compound & system & functional & remark & ⁶⁹Ga isotropic hyperfine coupling [MHz] & axial hyperfine coupling constant b of ⁶⁹Ga (with A∥ = a + 2b) [MHz] \\
\hline
GaN & F–vacancy defect pair (F$_\text{N}$–V$_\text{Ga}$), charge +2, spin 3/2, about Cs symmetry, nucleus: Ga with 4 N at 1.93 to 1.95 Å, 1.94 Å from the atom with the most spin, mean of 2 alike & r2SCAN on HSE06 geometries & a state with opposed spins is lower; the ground state is unsure; the isotropic part lacks core polarization; in a test radical the isotropic part was over 25% off the all-electron value & -35.2 & -0.29 \\